First-principles data

crystal & space group & method & result \\
\hline
Mn$_{4}$BiCa$_{3}$O$_{12}$ & Pm, No. 6 & r2SCAN+U & magnitude of the Mn spin magnetic moment with spin-orbit coupling 2.90 Bohr magnetons; net spin magnetic moment including spin–orbit interaction 12.99 μB per formula unit \\
UK$_{2}$Te$_{2}$Se & C2/m, No. 12 & r2SCAN+rVV10 & magnitude of the U spin magnetic moment with spin-orbit coupling 1.98 Bohr magnetons; net spin magnetic moment including spin–orbit interaction 1.91 μB per formula unit \\
OsYb$_{2}$LiO$_{6}$ & P2$_{1}$/c, No. 14 & r2SCAN & magnitude of the Yb spin magnetic moment with spin-orbit coupling 0.74 Bohr magnetons; magnitude of the Os spin magnetic moment with spin-orbit coupling 1.14 Bohr magnetons \\
U$_{2}$PaRb$_{3}$O$_{9}$ & P$\bar{3}$m1, No. 164 & r2SCAN & magnitude of the U spin magnetic moment with spin-orbit coupling 0.86 Bohr magnetons \\
InZrHfSc & P4/nmm, No. 129 & r2SCAN & magnitude of the Sc spin magnetic moment with spin-orbit coupling 0.16 Bohr magnetons \\
HgRb$_{3}$F$_{6}$ & P2$_{1}$/c, No. 14 & r2SCAN & magnitude of the Hg spin magnetic moment with spin-orbit coupling 0.33 Bohr magnetons \\
Mn2RuIr & P4/mmm & r2SCAN & magnitude of the Mn spin magnetic moment with spin-orbit coupling 3.38 Bohr magnetons \\
Mn4BiSb3 & Pmm2 & r2SCAN & magnitude of the Mn spin magnetic moment with spin-orbit coupling 3.95 Bohr magnetons; magnitude of the Bi spin magnetic moment with spin-orbit coupling 0.16 Bohr magnetons; magnitude of the Sb spin magnetic moment with spin-orbit coupling 0.17 Bohr magnetons; net spin magnetic moment including spin–orbit interaction 15.19 μB per formula unit \\
NpUCsO$_{6}$ & Imma, No. 74 & r2SCAN & magnitude of the Np spin magnetic moment with spin-orbit coupling 1.58 Bohr magnetons \\
Na$_{3}$PuBr$_{7}$ & Cm & r2SCAN+rVV10 & magnitude of the Pu spin magnetic moment with spin-orbit coupling 3.82 Bohr magnetons; net spin magnetic moment including spin–orbit interaction 3.86 μB per formula unit \\
MnYFrSe$_{3}$ & Cmcm, No. 63 & r2SCAN+rVV10 & magnitude of the Mn spin magnetic moment with spin-orbit coupling 4.13 Bohr magnetons \\
IrYbF$_{7}$ & P2$_{1}$, No. 4 & r2SCAN & magnitude of the Yb spin magnetic moment with spin-orbit coupling 0.84 Bohr magnetons; net spin magnetic moment including spin–orbit interaction 1.73 μB per formula unit \\